Calculated properties

* GeC (P21/m), at 2.5 GPa: DFT-HSE06 calculated E_gap 0.0 eV
* Ta2MoS5Se (Cm, No. 8): HSE06+D3(BJ) calculated E_gap 0.0 eV
* Co2WSi3 (cobalt tungsten silicide) (P-4m2, No. 115), (001)-plane biaxial strain: +1.6%: DFT-r2SCAN calculated E_gap 0.4 eV
* GeAsSe (Pnna, No. 52), +2.25% biaxial strain in (001), no Poisson relaxation: CAM-B3LYP calculated E_gap 4.8 eV
* CuPTe3 (P4_2/mnm, No. 136), (001)-plane biaxial strain: -2.25%: DFT-HSE06 calculated E_gap 0.0 eV
* Sc2Si4O11 (P-1, No. 2), under 3 GPa: GW (G₀W₀@HSE06) calculated E_gap 7.7 eV
* GeS (F-43m): r²SCAN+rVV10 calculated E_gap 0.0 eV [expt.: GeS (Pnma): band gap 1.8 eV (300 K)]
* Pb4SSe2Te (F222), +3% biaxial strain in the (110) plane, other dimensions held: DFT-r2SCAN calculated E_gap 0.5 eV
* FeWS2Se2 (C2/m, No. 12): rVV10 calculated E_gap 0.0 eV
* C15H7Cl2N4O2 (P2_1/c, No. 14): HSE06+D3(BJ) (remark: doubtful: the cell isn't fully relaxed) calculated E_gap 0.8 eV
* Mg4Pd3Cu (Fmmm): DFT-PBEsol calculated E_gap 0.0 eV
* MgBi2O4 (C2/m), on the lattice of CdBi2O4: HISS calculated E_gap 3.2 eV
* PbBi2Te2Se2 (P2/m, No. 10), [100] axis strained uniaxially by +3%: r²SCAN+rVV10 calculated E_gap 0.6 eV
* In5SnAsP2Te (P1, No. 1): DFT-HSE06 calculated E_gap 0.6 eV
* Ta-Nb-W compound Ta2NbW5 (Amm2, No. 38): DFT-r2SCAN calculated E_gap 0.0 eV
* Pt-Ni-Cu-Ru compound Pt2Ni2CuRu3 (I4mm, No. 107): HISS calculated E_gap 0.0 eV
* Ta-Ru-Al compound Ta2RuAl3 (P6_3/mmc, No. 194): HSEsol calculated E_gap 0.0 eV
* NbS3 (niobium sulfide) (Cmcm, No. 63): HSE06+D3(BJ) calculated E_gap 0.0 eV [expt.: NbS3 (type II, P21/m): band gap 0.38 eV (Peierls gap 2Δ of the charge-density-wave state)]
* Ga3Al2P2Sb3 (I-4m2, No. 119), +3% shear deformation between [110] and [001]: B1WC calculated E_gap 0.9 eV
* SbNO (I2_12_12_1, No. 24): DD-r²SCANH calculated E_gap 3.7 eV
* Ca4SnGeSe6 (C2/m, No. 12): DD-r²SCANH calculated E_gap 1.9 eV
* Hf-Fe-Zn compound HfFeZn4 (F-43m, No. 216): vdW-DF2 calculated E_gap 0.5 eV
* OsS2Br12 (C2/m, No. 12): HSE12s calculated E_gap 1.4 eV
* CsRbV2N4 (cesium rubidium vanadium nitride) (F-43m, No. 216), (001)-plane biaxial strain: -2.4%: HSE12 calculated E_gap 1.5 eV
* C14H12Cl6Si2 (P-1, No. 2), under 0.5 GPa: HSE06+D3 calculated E_gap 5.2 eV
* Ag2Al2S3Te (C2), +1.6% uniaxial strain along [001], other dimensions held: GW (G₀W₀@HSE06) calculated E_gap 3.0 eV
* Hg2MgSTe2 (I-4m2, No. 119), (110)-plane biaxial strain: -1%: B3PW91 calculated E_gap 1.3 eV
* ordered Sc0.25Al0.75N (P-43m, No. 215): DFT-HSE06 calculated E_gap 4.5 eV
* In2Al10AsP7Sb4 (Cm, No. 8): SCAN0 calculated E_gap 1.6 eV
* Pb3Sn2SSe4 (R3m): DFT-HSE06 calculated E_gap 0.3 eV
* SiP2O7 (P6_3/m, No. 176), (0001)-plane biaxial strain: +2%: HSE06@PBE calculated E_gap 7.9 eV
* Mg3CdSn2S6 (P4mm): DFT-HSE06 calculated E_gap 0.4 eV